TiMo (space group Pm-3m, no. 221) | GGA-PBEsol | average volume per atom 15 Å3/atom
ordered MoS1.5Te0.5 (space group P3m1, no. 156) | MS2 | calculated direct band gap 0.913 eV